DFT (r2SCAN) run on Pd21Sn2P6 (Fm-3m) finished: number of electrons in occupied 3p states per P atom = 3.5, P 3p-band center vs. E_F (occupied states) = -5.62 eV
r2SCAN+rVV10 run on NaTl2GaBr4 (P2/m) finished: number of electrons in occupied 6s states per Tl atom = 1.9, occupied Tl 6s band centre relative to the VBM = -4.64 eV, number of electrons in occupied 6p states per Tl atom = 0.8, number of electrons in occupied 4s states per Ga atom = 1.9, occupied Ga 4s band centre relative to the VBM = -3.45 eV, number of electrons in occupied 4p states per Ga atom = 0.9
DFT (r2SCAN) run on Hf2RhAu (P4/mmm) finished: number of electrons in occupied 5d states per Hf atom = 3.0, Hf 5d-band center vs. E_F (occupied states) = -2.89 eV, number of electrons in occupied 4d states per Rh atom = 8.3, Rh 4d-band center vs. E_F (occupied states) = -3.39 eV, number of electrons in occupied 5d states per Au atom = 9.5, Au 5d-band center vs. E_F (occupied states) = -5.49 eV
DFT (r2SCAN) run on Sc6Rh2Au (Immm) finished: number of electrons in occupied 3d states per Sc atom = 1.8, Sc 3d-band center vs. E_F (occupied states) = -1.64 eV, number of electrons in occupied 4d states per Rh atom = 8.5, Rh 4d-band center vs. E_F (occupied states) = -3.01 eV, number of electrons in occupied 5d states per Au atom = 9.5, Au 5d-band center vs. E_F (occupied states) = -5.10 eV